{"compound": "solid Gd(C10H10F7O2)3(bipy) (C10H10F7O2 has SMILES CC(C)(C)C(=O)C=C([O-])C(F)(F)C(F)(F)C(F)(F)F)", "system": "molecular crystal, space group P21/c, 4 formula units per primitive cell, hypothetical packing copied from the Dy analogue", "method": "rev-vdW-DF2", "remark": "this method missed its lab check on differences between like compounds; this functional's sublimation energies depend on the pseudopotentials", "static sublimation energy (no vibrations) [kJ/mol]": 193.4, "sublimation enthalpy at 298 K (estimated as the static energy minus 2RT) [kJ/mol]": 188.5, "energy to separate the crystal into unrelaxed molecules [kJ/mol]": 215.7, "energy change of a free molecule on relaxing from its shape in the crystal [kJ/mol]": -22.3}
{"compound": "the sublimation Ti2(C8H13O3)2(OiPr)6(s) → Ti2(C8H13O3)2(OiPr)6(g) (C8H13O3 has SMILES CC([O-])=CC(=O)OC(C)(C)C)", "system": "molecular crystal, space group P-1, 2 formula units per primitive cell, hypothetical packing copied from the Zr analogue", "method": "r2SCAN-D4//rev-vdW-DF2", "remark": "the same calculation in rev-vdW-DF2 missed its lab check on differences between like compounds", "static sublimation energy (no vibrations) [kJ/mol]": 138.6, "sublimation enthalpy at 298 K (estimated as the static energy minus 2RT) [kJ/mol]": 133.7, "D4 dispersion part of the static sublimation energy [kJ/mol]": 115.4}
{"compound": "solid Y(thd)3(bipy)", "system": "hypothetical molecular crystal isostructural with its dysprosium counterpart, space group P-1, 2 formula units per primitive cell", "method": "r2SCAN+rVV10//rev-vdW-DF2", "remark": "the same calculation in rev-vdW-DF2 missed its lab check on differences between like compounds", "static sublimation energy (no vibrations) [kJ/mol]": 215.3, "sublimation enthalpy at 298 K [kJ/mol]": 211.0}